[RPBE] SiO2/Si0.75Ge0.25(001) strained to Si, Si dangling bond (backed by two Si and one Ge, a model of the Pb1 centre) near the interface, 1.0 Å into the Si0.75Ge0.25 from interface 1, total charge 0, reaction: Si• + H2S → Si-SH + H (remark: one path at one site in one model; an end point may not be fully relaxed; the end is hardly a minimum; not checked against measurements): ΔEFS vs. DB⁰ + H2S(g) = 2.65 eV